Computed values

orthorhombic BiVO4, (010) surface, thickness t = 17.8 Å by r²SCAN+rVV10 -> E_vac − E_CBM 4.87 eV
SbP (R3m), 2D form, 1-layer-thick film by rVV10 (remark: doubtful) -> E_vac − E_CBM 3.59 eV
Mg2RuH6 (magnesium ruthenium hydride) (Fm-3m), (111) surface, thickness t = 7.6 Å by HSE12 -> E_vac − E_CBM 1.49 eV
HgGe2S2 (R-3m), (11-20) surface, 3.6 Å film by optB88-vdW -> E_vac − E_CBM 4.50 eV